First-principles data

Within MS-PBEl, Si2CGe in P-4m2 (at 2.5 GPa) is found to have a DOS near EF (about ±0.2 eV) of 0.149 states/eV per atom.
Within HISS, Ba3Y in Cmmm is found to have a softest optical mode frequency at q = 0 (negative if unstable) of 20.96 cm^-1.
ScAlN2 in Pmmn was studied in r²SCAN (remark: without LO-TO splitting), where its highest Γ-point phonon frequency equals 705 cm^-1.
Within HLE16, monoclinic YTl2BiS4 in P2/m, monoclinic is found to have a hole effective mass mh* harmonically averaged over directions of 0.588 m0.
trigonal AlBP2 in P3m1, trigonal (at 10 GPa) was studied in HSE, where its calculated VBM–CBM gap equals 0.95 eV.
trigonal InGaBP3 in P3m1, trigonal (-0.5% biaxial strain in the (0001) plane) was studied in WC, where its calculated direct gap Eg,dir equals 0.229 eV.
tetragonal zirconium monosulfide (ZrS) in P4/nmm, tetragonal (+0.8% biaxial strain in the (110) plane) was studied in HSE, where its DOS near EF (about ±0.2 eV) equals 0.561 states/eV per atom.
Within GGA-PBEsol, rhombohedral silver orthotellurate (Ag6TeO6) in R-3, rhombohedral is found to have a modulus of rigidity (Hill average) of 16.86 GPa, a Young's modulus E in the Hill approximation of 46.74 GPa, an elastic stiffness coefficient c11 of 101.7 GPa, an elastic stiffness coefficient c12 of 49.84 GPa, an elastic stiffness coefficient c13 of 62.12 GPa and an elastic stiffness coefficient c33 of 71.79 GPa.